Simulation summary

## InScCdSe₄ (#16)
LDA results
isotropic aggregate V_S: 1.597 km s⁻¹
Θ_D (elastic): 177.6 K

## Ga₃InY₂N₆ (#157)
PET-OMAD-S (machine-learned potential) results
isotropic aggregate V_S: 2.725 km s⁻¹
Θ_D (elastic): 377.3 K

## In₃AlN₄ (#215)
SevenNet-l3i5 (machine-learned potential) results
isotropic aggregate V_S: 3.130 km s⁻¹
Θ_D (elastic): 427.2 K

## Al₂InScO₆ (#146)
PBEsol results
isotropic aggregate V_S: 4.441 km s⁻¹
Θ_D (elastic): 683.1 K

## GaLiCs₂H₄F₂ (#12)
PET-MAD-S 1.6 (machine-learned potential) results
isotropic aggregate V_S: 1.771 km s⁻¹
Θ_D (elastic): 229.2 K

## MgZnSi2O6 (R3)
MACE-MPA-0 (machine-learned potential) results
isotropic aggregate V_S: 4.764 km s⁻¹
Θ_D (elastic): 753.5 K

## NbTaScYO₈ (#3)
SevenNet-0 (machine-learned potential) results
isotropic aggregate V_S: 2.869 km s⁻¹
Θ_D (elastic): 411.8 K

## Li₃NaCs₄Si₂O₈ (#1)
MACE-MPA-0 (machine-learned potential) results
isotropic aggregate V_S: 1.973 km s⁻¹
Θ_D (elastic): 252.8 K

## Mg2SiGeO6 (R3)
MACE-MPA-0 (machine-learned potential) results
isotropic aggregate V_S: 4.975 km s⁻¹
Θ_D (elastic): 775.0 K

## InAlGa₂O₆ (#8)
SevenNet-l3i5 (machine-learned potential) results
isotropic aggregate V_S: 3.353 km s⁻¹
Θ_D (elastic): 494.0 K

## SnHfGe₂O₈ (#21)
MACE-MPA-0 (machine-learned potential) results
isotropic aggregate V_S: 3.126 km s⁻¹
Θ_D (elastic): 447.9 K

## Ti₂CN (#123)
LDA results
isotropic aggregate V_S: 6.447 km s⁻¹
Θ_D (elastic): 1007 K

## Ba2ZrTaO6 (Fm-3m)
PBEsol results
isotropic aggregate V_S: 3.497 km s⁻¹
Θ_D (elastic): 480.6 K

## In₃AlTi₁₂N₄ (#229)
MACE-MPA-0 (machine-learned potential) results
isotropic aggregate V_S: 3.706 km s⁻¹
Θ_D (elastic): 499.9 K

## In4Ga6ScAlN12 (Cm)
GFN1-xTB (tight binding) results
isotropic aggregate V_S: 2.604 km s⁻¹
Θ_D (elastic): 361.8 K

## Ga₃AlIn₄P₈ (#156)
MACE-MPA-0 (machine-learned potential) results
isotropic aggregate V_S: 2.890 km s⁻¹
Θ_D (elastic): 334.3 K

## TiGeSi₂N₄O₂ (#1)
PBE results
isotropic aggregate V_S: 4.301 km s⁻¹
Θ_D (elastic): 592.8 K

## YKSO (#10)
PBEsol results
isotropic aggregate V_S: 3.330 km s⁻¹
Θ_D (elastic): 394.1 K

## SiC₃ (#44)
PBEsol results
isotropic aggregate V_S: 8.891 km s⁻¹
Θ_D (elastic): 1451 K

## V₂BiLuO₈ (#82)
MACE-MPA-0+D3(BJ) (machine-learned potential) results
isotropic aggregate V_S: 2.777 km s⁻¹
Θ_D (elastic): 403.1 K

## SnMg₄GeSi₂N₈ (#1)
PET-OMAD-S (machine-learned potential) results
isotropic aggregate V_S: 4.554 km s⁻¹
Θ_D (elastic): 664.0 K

## Al₃In₃P₂As₄ (#21)
MACE-MPA-0 (machine-learned potential) results
isotropic aggregate V_S: 2.592 km s⁻¹
Θ_D (elastic): 294.2 K

## Hg₂K₃RbO₄ (#38)
MACE-MPA-0 (machine-learned potential) results
isotropic aggregate V_S: 1.786 km s⁻¹
Θ_D (elastic): 206.8 K

## SnVNb₂ (#40)
PET-MAD-S 1.6 (machine-learned potential) results
isotropic aggregate V_S: 2.437 km s⁻¹
Θ_D (elastic): 313.8 K